{"formula": "bare (0001)-oriented ruthenium surface", "case": "surface Ru atom (bonded to 9 Ru, and to B and Cl of the adsorbate; 0.1 Å above the adsorbate-free surface's top heavy atom; one of 3 alike) beside intact adsorbed BCl3, at a coverage of 0.99/nm²", "xc": "PBEsol ΔSCF on r2SCAN+rVV10 geometries", "remark": "its lab check passed, but had no case like this; at best metastable, as a reacted form is lower", "ruthenium 3d5/2 electron binding energy below the Fermi level after calibration against a single experimental peak [eV]": 279.78, "Ru 3d5/2 relative binding energy (substrate line set to zero) [eV]": -0.21}
{"formula": "bare RuAl(110)", "case": "surface Ru atom (bonded to H, 6 Al and 4 Ru; level with the adsorbate-free surface's top heavy atom; one of 2 alike) beside reacted SiH3(NMe2) (split into C2H7NSi (on Al and Ru) and 2 × H (on Ru)), coverage 1.00 per nm²", "xc": "PBEsol ΔSCF on r2SCAN+rVV10 geometries", "remark": "its lab check passed, but had no case like this; its calibration, in a metal, may not carry over; other products may be lower", "ruthenium 3d5/2 electron binding energy below the Fermi level after calibration against a single experimental peak [eV]": 278.65}
{"formula": "hydroxylated α-cristobalite SiO2(101) (single silanols, 4.9 OH/nm²)", "case": "Ru atom (in C2HO3Ru; bonded to 2 C and O, and to 2 O of the surface) of the adsorbed product of the step O-Ru(C5H5)(CO)2* + H2O → O-Ru(OH)(CO)2* + CpH (earlier: RuCpEt(CO)2 binds at O-H and loses Et as C2H6), at a coverage of 0.61/nm²", "xc": "r2SCAN ΔSCF on r2SCAN+rVV10 geometries", "remark": "its lab check passed, but had no case like this; its calibration, in a metal, may not carry over; the product may have lower forms; less sure for a transition metal in a compound", "Ru 3d5/2 BE (vs. E_vac of the adsorbate-free surface, one-point calibration to experiment) [eV]": 289.47}
{"formula": "bare (0001)-oriented cobalt surface", "case": "Ru atom (in C8H10O2Ru; bonded to 6 C, and to 2 Co of the surface) of the adsorbed product of the step Ru(dmbd)(CO)3 → Ru(dmbd)(CO)2* + CO* (dmbd = 2,3-dimethylbutadiene), at a coverage of 1.19/nm²", "xc": "r2SCAN ΔSCF on r2SCAN+rVV10 geometries", "remark": "its lab check passed, but had no case like this; its calibration, in a metal, may not carry over; the product may have lower forms; less sure for a transition metal in a compound", "ruthenium 3d5/2 electron binding energy below the Fermi level after calibration against a single experimental peak [eV]": 280.03}